First-principles data

An O atom (in C3H9O3Si; bonded to C and Si; accepting an H bond from O; one of 3 alike) of the adsorbed product of the step O-H* + SiPh(OMe)3 → O-Si(OMe)3* + C6H6 on low-cristobalite SiO₂ (101) facet terminated by single silanols at 4.9/nm² (coverage 0.61 × 10¹⁴ cm⁻²) was studied in r²SCAN on r²SCAN+rVV10 geometries (remark: the product may have lower forms), where its ground-state Bader charge of O equals -1.38 e, its Q_Bader of O (final state, incl. core-hole charge) equals -0.78 e, its ΔN_Bader of the adsorbate (core-hole state minus ground state, overestimates charge transfer) equals 0.10 and its range (max − min) of O 1s shifts over like atoms in the initial-state approximation equals 0.41 eV.
A surface O atom (bonded to Hf, and to Si of the adsorbate; accepting an H bond from O; 1.1 Å below the adsorbate-free surface's top heavy atom) beside reacted Si2Cl6 (split into Cl5Si2 (on O) and Cl (with no bond to the surface)) on amorphous HfO2 with 6.7 OH per nm² (coverage 0.84 per nm²) was studied in r²SCAN on r²SCAN+rVV10 geometries (remark: one small patch, and a learned potential made the glass; other products may be lower), where its ground-state Bader charge of O equals -1.50 e and its Q_Bader of O (final state, incl. core-hole charge) equals -0.87 e.